1. MnZnS2 in Cm, +0.5% biaxial strain in the (001) plane: PBE unit-cell parameter a 6.658 angstrom, b-axis length 3.901 angstrom, unit-cell parameter c 6.753 angstrom, mass density 3.696 g/cm3, mean nearest-neighbour distance 2.355 angstrom, shortest bond length from Mn to its first coordination sphere 2.347 angstrom
2. In$_6$As$_5$Sb in P3m1, No. 156, -3% equibiaxial strain in (11$\bar{2}$0): PBEsol unit-cell parameter a 4.287 angstrom, unit-cell parameter c 20.73 angstrom, mass density 5.809 g/cm3, mean nearest-neighbour distance 2.607 angstrom, shortest bond length from Sb to its first coordination sphere 2.720 angstrom, longest Sb–neighbour distance in the first coordination sphere 2.766 angstrom
3. ScInAlN$_3$ in Imm2, No. 44, uniaxial strain ∥ [100]: -1%: PBE unit-cell parameter a 3.096 angstrom, b-axis length 4.549 angstrom, unit-cell parameter c 9.403 angstrom, mass density 5.738 g/cm3, mean nearest-neighbour distance 2.130 angstrom, shortest bond length from Sc to its first coordination sphere 2.145 angstrom
4. Ni$_3$Zn$_3$GaSb in Amm2, No. 38, +2.4% equibiaxial strain in (001): PBEsol unit-cell parameter a 4.327 angstrom, b-axis length 5.547 angstrom, unit-cell parameter c 9.154 angstrom, mass density 8.522 g/cm3, mean nearest-neighbour distance 2.526 angstrom, shortest bond length from Ga to its first coordination sphere 2.508 angstrom